When Fe2RuZnC (P4/mmm) is calculated with r²SCAN, the shear modulus is 95.9 GPa, the Young's modulus is 247 GPa, the Poisson ratio is 0.29, the density is 8.24 g/cm³, the hydrostatic bulk modulus is 190 GPa and the universal anisotropy index is 0.73. When Tl2(IO3)3 (P-1) is calculated with r²SCAN, the hole mass (at 6° from [1−10]) is 2.7 m_e, the hole mass (at 17° from [110]) is 4.8 m_e and the hole mass (at 17° from the normal to the ab plane) is 9.2 m_e. We ran r2SCAN+rVV10 on Na2AgSbCl6 (R3) and found that its electrons per atom (filled shells, Ag 4d) is 9.9, its band centre from the valence band top (filled shells, Ag 4d) is -2.07 eV, its electrons per atom (filled shells, Sb 5s) is 2.0, its band centre from the valence band top (filled shells, Sb 5s) is -7.59 eV, its electrons per atom (filled shells, Sb 5p) is 1.9 and its electrons per atom (filled shells, Cl 3p) is 5.6. When La2Ir4ZnSi3 (P-4m2) is calculated with r²SCAN, the wavelength (dip in reflectance) is 440 nm and the reflectance (dip in reflectance) is 44 %.